Simulation summary

tetragonal ZnHfN2 (zinc hafnium nitride) [I41/amd] by r2SCAN => formation energy -1.11 eV/atom
monoclinic Sr2ZnSbN [P21/m], holes by HSE06 with spin–orbit coupling => highest power factor over relaxation time (300 K) 5.6 ×10¹⁰ W/(m K² s), highest power factor over relaxation time (600 K) 19 ×10¹⁰ W/(m K² s), highest power factor over relaxation time (900 K) 33 ×10¹⁰ W/(m K² s)
K2AgTaS4 [Fddd], electrons by HSE06 with spin–orbit coupling => Seebeck coefficient at 300 K (doping 1e+18 per cm³) -652 μV/K, Seebeck coefficient at 300 K (doping 1e+19 per cm³) -454 μV/K, Seebeck coefficient at 300 K (doping 1e+20 per cm³) -265 μV/K, Seebeck coefficient at 300 K (doping 1e+21 per cm³) -104 μV/K
VPd2 [Immm], at 300 K by r2SCAN => median speed (heat carriers along the best direction) 1.7 km/s, median lifetime (heat carriers along the best direction) 5.9 ps
Ca4Al2Si2O11 [C2] by r2SCAN => largest longitudinal e 0.39 C/m², largest longitudinal d 2.2 pC/N, largest shear d 4.6 pC/N, size of hydrostatic d 0.2 pC/N, largest longitudinal g 13.6 mV m/N, largest thickness coupling k2 0.3 %
trigonal EuMg2Sb2 (europium magnesium antimonide) [P-3m1] by PBEsol+U => static dielectric constant 17.4
hexagonal intermetallic Hf6PtAl2 [P-62m] by PBEsol with spin–orbit coupling => electron phonon coupling lambda 0.98, three lowest branches share of lambda 56 %, superconducting temperature 4.6 K, superconducting temperature anisotropic 5.6 K, superconducting temperature by McMillan's formula 4.9 K, superconducting temperature by Allen and Dynes formula 5.2 K
monoclinic Ba3Sn2S7 (barium tin sulfide) [P21/c] by r²SCAN+rVV10 => highest phonon frequency 416 cm-1, highest longitudinal phonon frequency at gamma 416 cm-1, mean phonon frequency 168 cm-1, Debye temperature of the mean phonon frequency 323 K, widest phonon gap 38 cm-1, zero point energy 31.3 meV/atom
AgBi2RhO6 [R3] by HSE06 with spin–orbit coupling => undoped Seebeck coefficient (600 K) -322 μV/K, undoped Seebeck coefficient (900 K) -234 μV/K
CsCl-type TiBe, holes by HSE06 with spin–orbit coupling => highest power factor over relaxation time (300 K) 9.1 ×10¹⁰ W/(m K² s), highest power factor over relaxation time (600 K) 22 ×10¹⁰ W/(m K² s), highest power factor over relaxation time (900 K) 27 ×10¹⁰ W/(m K² s)
rhombohedral Zn2AlCr3S8 (zinc aluminum chromium sulfide) [R-3m], at 600 K by r2SCAN => cubic forces at classical thermal displacements percent of harmonic 22, four phonon percent of heat carrying phonons scattering 9, tunnelling percent of conductivity 4
langasite-type Sr3Ga3TaSi2O14, holes by r²SCAN with spin–orbit coupling (remark: The holes are so heavy that they may hop rather than move in bands, which the calculation assumes) => Seebeck coefficient at 300 K (doping 1e+18 per cm³) 750 μV/K, Seebeck coefficient at 300 K (doping 1e+19 per cm³) 551 μV/K, Seebeck coefficient at 300 K (doping 1e+20 per cm³) 353 μV/K, Seebeck coefficient at 300 K (doping 1e+21 per cm³) 153 μV/K
rhombohedral Mg4Se3S [R3m] by r²SCAN+rVV10 and r²SCAN => strongest infrared line 283 cm-1, strongest infrared line's intensity 892 km/mol, total infrared intensity 2461 km/mol, highest polar longitudinal frequency 396 cm-1
rhombohedral Bi2AlCrO6 (bismuth aluminum chromium oxide) [R3] by r²SCAN+U => rms displacement along one axis at 0 K (Bi) 0.031 Å, rms displacement along one axis at 0 K (Al) 0.043 Å, rms displacement along one axis at 0 K (Cr) 0.035 Å, rms displacement along one axis at 0 K (O) 0.055 Å
monoclinic CaSnSiO5 [C2/c], holes by HSE06 with spin–orbit coupling => Seebeck coefficient at 300 K (doping 1e+18 per cm³) 695 μV/K, Seebeck coefficient at 300 K (doping 1e+19 per cm³) 496 μV/K, Seebeck coefficient at 300 K (doping 1e+20 per cm³) 299 μV/K, Seebeck coefficient at 300 K (doping 1e+21 per cm³) 111 μV/K
ZrV2O6 [Cm] by r²SCAN+U and HSE06 => elastic constant (C11) 306 GPa, elastic constant (C12) 97.2 GPa, elastic constant (C13) 131 GPa, elastic constant (C22) 305 GPa, elastic constant (C23) 108 GPa, elastic constant (C33) 250 GPa
KReO4 [I41/a], electrons by r²SCAN with spin–orbit coupling => highest power factor over relaxation time (300 K) 5.9 ×10¹⁰ W/(m K² s), highest power factor over relaxation time (600 K) 11 ×10¹⁰ W/(m K² s), highest power factor over relaxation time (900 K) 12 ×10¹⁰ W/(m K² s)
trirutile LiNbWO6 by r2SCAN => nearest neighbours (W–O) 1.75 Å, nearest neighbours (Nb–O) 1.91 Å, nearest neighbours (Li–O) 2.00 Å
MnSbO4 [Cmmm], at 600 K by r²SCAN+U => cubic forces at classical thermal displacements percent of harmonic 19, four phonon percent of heat carrying phonons scattering 11, tunnelling percent of conductivity 2
orthorhombic Al2SeO6 [Pnnm] by HSE06 => electronic permittivity 3.32, refractive index 1.82, birefringence 0.121, reflectance below the gap 0.085, electronic polarisability 8.82 Å³ per formula unit
CsSmGeS4 [P212121] by r²SCAN+rVV10 and r²SCAN (remark: signs depend on the cell's orientation) => piezoelectric stress coefficient (e14) 0.01 C/m², piezoelectric stress coefficient (e25) -0.02 C/m², piezoelectric stress coefficient (e36) 0.04 C/m²
β-NaFeO2-type CdGeN2 by r2SCAN => Frohlich coupling (hole) 1.5, Frohlich coupling (electron) 0.42
orthorhombic BaCaMgSb2 (barium calcium magnesium antimonide) [Cmc21], at 600 K by r²SCAN+rVV10 => lattice thermal conductivity within one 100 nm grain (a) 1.1 W/(m K), lattice thermal conductivity within one 100 nm grain (b) 0.83 W/(m K), lattice thermal conductivity within one 100 nm grain (c) 0.70 W/(m K)
orthorhombic CsCuNpS3 (cesium copper neptunium sulfide) [Cmcm] by r²SCAN+rVV10 => mean phonon frequency (Cs) 63 cm-1, mean phonon frequency (Cu) 129 cm-1, mean phonon frequency (Np) 107 cm-1, mean phonon frequency (S) 236 cm-1